Crystal	Case	Theory	Remark	Slope of the formation energy with tensile biaxial strain in the (001) plane (charge -1, Fermi level at the valence band top) [meV/%]	Slope of the formation energy with tensile strain under uniaxial stress along [100] (charge -1, Fermi level at the valence band top) [meV/%]
monoclinic HfO₂	Lu-Nb pair (Lu_Hf–Nb_Hf), in its lowest form at each charge	r²SCAN	the supercell may bias an open shell's anisotropy; not checked against measurements	-88	-65